- clean In<sub>0.5</sub>Ga<sub>0.5</sub>As(110) surface after uptake of 4.1 Cl atoms/nm², removal of one surface atom as GaCl3(g), 1.46 nm² cell: r²SCAN+rVV10 (remark: not checked against measurements; a rebuilt layer, which a real surface needn't reach; an upper bound; the alloy is an ordered stand-in) removal energy at the easiest site found, with any ligands taken from the surface 2.63 eV
- monoclinic HfO<sub>2</sub> (P2<sub>1</sub>/c, #14), interstitial Ir atom (Ir<sub>i</sub>), charge 0, spin 1/2, about C1 symmetry, nucleus: Hf with 7 O at 2.09 to 2.27 Å and 1 Ir at 2.55 Å, 2.55 Å from the atom with the most spin: r²SCAN on HSE06 geometries (remark: hardly checked against measurements for such a metal; this charge is never the stable one; the isotropic part lacks core polarization) isotropic hyperfine coupling constant of ¹⁷⁷Hf 24.8 MHz, ¹⁷⁷Hf dipolar HFC A<sub>dip</sub> (A∥ = A<sub>iso</sub> + 2A_dip) 4.95 MHz